First-principles data

Within rev-vdW-DF2//r²SCAN+rVV10, the reaction Ru(tmm)(CO)3 → Ru(tmm)(CO)2* + CO (Ru(tmm)(CO)3 = tricarbonyl(trimethylenemethane)ruthenium) at a full inhibitor layer of 3-hexyne (bound by hexyne + H* → C6H11*; 2.8 per nm²), less one molecule per cell, on Cu2O(100) with bridging OH at an areal density of 5.6/nm², standing in for copper's native oxide (surface cell area 1.43 nm²) (remark: not checked against measurements) is found to have a TS energy relative to separated reactants of 1.31 eV, an ETS − EIS, with the adsorbed state as initial state (IS) of 1.98 eV, a ΔETS, inhibited minus uninhibited surface, each at its best site of 0.39 eV, a reaction energy before product desorption, relative to the separated reactants of 0.97 eV and a ΔE_rxn (separated reactants → separated products) of 1.46 eV.
The reaction Si-N + CH3OH → Si-OCH3 + H-N of one molecule with one Si-N bond in hydrogenated amorphous silicon carbonitride (SiCN:H) with 39% H (modelled as Si36N22C28H54) (at one 1.72 Å bond picked as typical, with the attacked Si bonded to 2 N and 2 C, and the leaving N to 3 Si at angles of 113° and 121° to the bond) was studied in rev-vdW-DF2 on r²SCAN+rVV10 geometries (remark: barely checked against measurements; the glass is a bond-switching model; probably about 0.2 eV too low, to judge by coupled cluster on molecules; the attacked bond doesn't fully break), where its transition-state energy relative to the gas-phase molecule and pristine glass equals 1.55 eV and its Ea (from the molecule's lowest state next to the bond) equals 2.13 eV.
Within r²SCAN+rVV10, the reaction [C5H9N2]* + RuO4 → [C5H9N2]O2RuO2* at a full inhibitor layer of 1,3-dimethylimidazol-2-ylidene (bound by IMe + H* → C5H9N2*; 0.7 per nm²) on methylated amorphous SiO2 (a model of SiOCH), with 2.8 Si-CH3 and 1.4 OH per nm² (1.45 nm² cell) (remark: not checked against measurements; an unconfirmed saddle; one patch of a glass that a learned potential made; the slab may have a lower form) is found to have a TS energy relative to separated reactants of 0.22 eV and an ETS − EIS, with the adsorbed state as initial state (IS) of 0.71 eV.
The reaction Si-F + HCl → Si-Cl + HF of one molecule with one Si-F bond in fluorinated silica glass (SiOF) at 7 at.% F (simulated as Si36F8O68) (attack at Si bearing 1 F and 3 O, leaving F attached to 1 Si, one 1.57 Å bond chosen as representative) was studied in PBE0-D3(BJ) on r²SCAN+rVV10 geometries (remark: barely checked against measurements; the glass is a bond-switching model; probably about 0.2 eV too low, to judge by coupled cluster on molecules), where its transition-state energy relative to the gas-phase molecule and pristine glass equals 1.64 eV and its Ea (from the molecule's lowest state next to the bond) equals 2.02 eV.